one-shot HSE06 on r2SCAN+rVV10 orbitals and geometries run on vacuum-separated ZrO2 (100) slab containing 6 cation planes and constructed from the non-centrosymmetric orthorhombic structure (space group Pca2_1), polar along c, both faces bare (remark: not checked against measurements) finished: surface energy (mean of both faces) = 1.37 J m-2, relative energy with the bulk monoclinic (P21/c) phase set to zero = 429.8 meV per cation, parent-crystal ΔE vs. bulk monoclinic (P21/c) = 62.4 meV per cation
one-shot HSE06 on r2SCAN+rVV10 orbitals and geometries run on substrate-free HfO2 film 6 cation layers thick, cut parallel to the (-111) plane of the monoclinic P21/c crystal, clean slab (remark: not checked against measurements) finished: surface energy (mean of both faces) = 1.13 J m-2, relative energy with the bulk monoclinic (P21/c) phase set to zero = 256.0 meV per cation
PBEsol on r2SCAN+rVV10 geometries run on unsupported (110) nanosheet comprising 6 cationic layers of t-Hf0.5Zr0.5O2 (P42/nmc), indexing cell: 3.6 × 3.6 × 5.2 Å, cation order: alternating Hf/Zr planes, H2O coverage: 4 per 26 Å² cell on each face (remark: the same calculation in r2SCAN+rVV10 missed its lab check) finished: surface energy (mean of both faces, relative to the crystal and free H2O at 0 K) = -1.19 J m-2, integral adsorption energy per H2O, starting from the uncovered film (negative for exothermic uptake) = -1.249 eV